the reaction Ru(Me-amd)2(CO)2(g) + 17/3 O3(g) → Ru(s) + 6 CO2(g) + 4 HCN(g) + 7 H2O(g), Me-amd: N,N'-dimethylacetamidinate by ωB97M-V with measured sublimation enthalpies (remark: this method missed its lab check) → Δ_rH(298 K) -43.73 eV